Calculated properties

Formula & Space group & Method & ΔH$_{f}$ [eV atom⁻¹] \\
\hline
BiAlS$_{3}$ & P3m1 & PBE+D4 & -0.7 \\